Formula	Space group	Functional	Result
RaGa2Sb2O7	R32	DFT (r2SCAN)	average volume of radium atoms by Bader partitioning 30.7 Å^3; average volume of gallium atoms by Bader partitioning 9.0 Å^3; average volume of antimony atoms by Bader partitioning 25.4 Å^3; average volume of oxygen atoms by Bader partitioning 17.8 Å^3
ordered InAs0.25P0.75	#215	r2SCAN+rVV10	dE_g/dP 82.6 meV/GPa; calculated band gap volume deformation potential -5.61 eV; calculated logarithmic volume derivative of the minimum direct bandgap -5.61 eV; K 68.0 GPa
Mn7F16	#148	r2SCAN+U	heat of formation -2.86 eV per atom
BaHfF6 (barium hexafluorohafnate)	#67	r2SCAN shifted to the HSE06 gap	RI (long-wavelength limit) 1.54; high-frequency relative permittivity 2.37; index of refraction at 589 nm 1.55; static electronic birefringence 0.017; birefringence value (Δn) at λ = 589 nm 0.018; Abbe's number 94
LiTiP2O7 (lithium titanium pyrophosphate)	#4	r2SCAN+U	net magnetic moment μ 0.09 μ_B/atom
Na2BeSnCl6	R3	r2SCAN+rVV10	effective mass of conduction electrons within the a–b plane 2.1 mₑ; effective mass of electrons along the crystallographic c axis 1.4 mₑ
Er4(Te4O10)(SO4)4	#2	DFT (r2SCAN)	elastic constant C24 -1.8 GPa; elastic constant C25 -3.9 GPa; elastic constant C26 14.9 GPa; elastic constant C34 -8.1 GPa; elastic constant C35 -4.2 GPa; elastic constant C36 9.2 GPa
CuIrF6	#15	DFT (r2SCAN)	effective mass of electrons along the crystallographic c axis 2.5 mₑ; b-axis electron effective mass 5.9 mₑ; conduction-band effective mass along the bc-plane normal 14 mₑ
Na6PoO6	#148	r2SCAN + spin-orbit coupling	VB spin splitting 0.00 meV; k-linear spin-splitting coefficient of the valence band 0.00 eV Å; conduction band spin-splitting energy 0.00 meV; spin-splitting parameter α of the conduction band 0.00 eV Å
C11H18N4O5SZn	P-1	r2SCAN+rVV10	absolute value of the nuclear quadrupole coupling constant of sulfur 4.26 MHz; highest S NQR frequency 2.29 MHz
K2NiCl5	#107	r2SCAN+U+rVV10	principal component of the electric field gradient at the potassium site 0.74 ×10²¹ V/m²; K quadrupolar asymmetry parameter ηQ 0.05; absolute value of the nuclear quadrupole coupling constant of potassium 1.08 MHz; highest K NQR frequency 0.538 MHz; principal component of the electric field gradient at the nickel site 0.85 ×10²¹ V/m²; Ni quadrupolar asymmetry parameter ηQ 0.00
CaSc2VO6	#1	r2SCAN+U shifted to the HSE06 gap	RI (long-wavelength limit) 2.04; high-frequency relative permittivity 4.17; index of refraction at 589 nm 2.09; static electronic birefringence 0.105; birefringence value (Δn) at λ = 589 nm 0.114; Abbe's number 26
NH4Ni(HCO2)Cl2	#15	r2SCAN+U+rVV10	mean Ni spin magnetic moment including the spin polarization it induces 2 μ_B
Cu2PS3	#44	DFT (r2SCAN)	average Bader charge of Cu 0.56 e; average Bader charge of P 0.93 e; average Bader charge of S -0.68 e
Mn3Zn11	#71	DFT (r2SCAN)	elastic constant C11 158 GPa; elastic constant C12 63.3 GPa; elastic constant C13 49.9 GPa; elastic constant C22 135 GPa; elastic constant C23 50.8 GPa; elastic constant C33 174 GPa
Sr3IrZn3	#12	DFT (r2SCAN)	average volume of strontium atoms by Bader partitioning 22.5 Å^3; average volume of iridium atoms by Bader partitioning 32.2 Å^3; average volume of zinc atoms by Bader partitioning 29.8 Å^3
ordered Hf0.125Zr0.625Ti0.25	#71	DFT (r2SCAN)	Re εr at 633 nm wavelength -4.2; Im(ε) at 633 nm 25
Hf6PtZn5	#71	DFT (r2SCAN)	average Bader charge of Hf 1.21 e; average Bader charge of Pt -2.27 e; average Bader charge of Zn -1.00 e
Li6UO6 (hexalithium uranate)	#166	DFT (r2SCAN)	shear elastic modulus 42.1 GPa; elastic modulus 108 GPa; Poisson coefficient 0.29; mass per unit volume 4.20 g/cm^3; K 84.0 GPa; A^U 1.1
MgPdPt2	P4/mmm	DFT (r2SCAN)	average Bader charge of Mg 1.65 e; average Bader charge of Pd -0.28 e; average Bader charge of Pt -0.69 e
Ag7NbS6	#7	r2SCAN shifted to the HSE06 gap	RI (long-wavelength limit) 2.77; high-frequency relative permittivity 7.65; index of refraction at 589 nm 3.19; static electronic birefringence 0.039; birefringence value (Δn) at λ = 589 nm 0.055; absorption threshold for vertical transitions at α = 1 μm⁻¹ 2.15 eV
MoPt9Sn2	#123	DFT (r2SCAN)	site-projected magnetic moment of Mo 1.10 μ_B
Pb2ZnTeO6	#12	DFT (r2SCAN)	number of 5s electrons per tellurium atom in filled states 0.7; tellurium 5s band centre (filled states only, valence band top at zero) -9.78 eV; number of 5p electrons per tellurium atom in filled states 1.2; tellurium 5p band centre (filled states only, valence band top at zero) -5.72 eV; number of 2p electrons per oxygen atom in filled states 5.1; oxygen 2p band centre (filled states only, valence band top at zero) -2.53 eV
Ta3RuN	#63	DFT (r2SCAN)	unscreened Drude plasma energy 3.77 eV; minimum Drude plasma frequency over polarization directions 2.95 eV; energy of the lowest-lying plasmon 15.29 eV; opaque-surface solar absorptance α_sol 41 %; luminous transmittance of a 10 nm thick film 18 %; spectral extent of optical hyperbolicity 0.00 eV